Computed values

At the r2SCAN meta-GGA level, the (11-20) surface of HfSnS2 [R-3m] (13.9 Å film) shows a mean NN distance of 2.592 angstrom, a film thickness (nucleus to nucleus) of 12.76 angstrom and a smallest interatomic separation of 2.401 angstrom.

At the DFT (PBEsol) level, the (101) surface plane of KGaPo₂ [I4/mcm, tetragonal] (slab thickness = 5.5 Å) shows an E_surf of 0.15 J/m².

According to DFT (PBEsol), the (101) surface plane of La₅Ag₄Sn [P4/mmm, tetragonal] (slab thickness = 14.6 Å) has a DOS within ~0.2 eV of E_F of 0.978 states/eV per atom.

According to DFT (PBEsol), a neutral Te-on-Sb antisite (site 2 of 2) in Al5Sb3Te3 [Pmm2] (44-atom cell, from the pure elements) (remark: doubtful) has a formation energy E_f of 0.53 eV.

At the DFT (PBEsol) level, the (010) surface plane of Co₄PdNi₃ [C2/m, monoclinic] (slab thickness = 5.0 Å) shows a DOS within ~0.2 eV of E_F of 1.248 states/eV per atom, a spin polarisation near the Fermi level of -74.00 % and a largest single-site spin moment (m_max) of 1.956 μB.

At the DSH level, a neutral native fluorine interstitial in SrY₂F₈ [P4/mmm, tetragonal] (33-site supercell) shows a theoretical HOMO-LUMO gap of 6.794 eV, a total magnetic moment per cell of 1 μB and a largest single-site spin moment (m_max) of 0.959 μB.

At the HSE06 hybrid DFT level, In₃GaAsSb₃ [R3m, rhombohedral] shows a theoretical HOMO-LUMO gap of 0.000 eV.

According to r2SCAN meta-GGA, Pt₃GeBi₅ [P31m, trigonal] has a theoretical E_gap of 0.00 eV.

According to DFT (PBEsol), substitutional mercury on the aluminum site in FeAlGe [P4/nmm, tetragonal] (1 out of 8) has a DOS within ~0.4 eV of E_F of 0.653 states/eV per atom, a spin polarisation near the Fermi level of -15.50 %, a total magnetic moment per cell of 1.931 μB and a largest single-site spin moment (m_max) of 0.529 μB.

At the DFT (PBEsol) level, a neutral Pt vacancy (site 3 of 5) in TiPt12In3 [P4/mmm] (32-atom cell, from the pure elements) shows a formation energy E_f of 1.43 eV.

According to r2SCAN meta-GGA, Ti₄AlSiN₂ [P6̄m2, hexagonal] has an a of 2.976 angstrom, a lattice parameter c of 13.20 angstrom, a crystal density of 4.505 g/cm^3, a mean NN distance of 2.242 angstrom and a smallest interatomic separation of 2.071 angstrom.

At the r²SCAN+SOC level, the (10-10) surface of Sc4PtCu2Ga [R-3m] (4.0 Å film) shows a DOS within ~0.2 eV of E_F of 0.994 states/eV per atom.

At the DFT (PBEsol) level, Zr₂TeSe₃ [Cm, monoclinic] shows a mean Te–neighbor distance (6 nearest neighbors) of 2.939 angstrom and a mean Se–neighbor distance (6 nearest neighbors) of 2.912 angstrom.

At the r2SCAN meta-GGA level, Bi substituting for V in A15 V3Pt [Pm-3n] (1 in 24) shows an energy of substitution of 2.36 eV.

At the HSE12s level, a neutral strontium monovacancy (12-fold site) in SrYO [P1̄, triclinic] (36-site supercell) shows a DOS within ~0.4 eV of E_F of 0.628 states/eV per atom.

According to r²SCAN-L, the (100) surface plane of CaAuBi₂ [P4/nmm, tetragonal] (slab thickness = 11.7 Å) (remark: doubtful: it includes the strain energy of another functional's geometry) has an E_surf of 0.46 J/m².